compound & system & functional & shortest distance from the molecule's H to the surface's Ti [Å] & height of the precursor's Ru above the undisturbed layer's top heavy atom [Å] & net Bader charge of the adsorbed molecule [e] \\
\hline
bare (100) face of TiC & bis(ethylcyclopentadienyl)ruthenium adsorbed on a full inhibitor layer of butanethiol (bound by BuSH → C4H9S* + H*; 2.5 per nm²), simulation cell cross-section 1.21 nm² & r2SCAN+rVV10 & 2.92 & 0.1 & -0.05 \\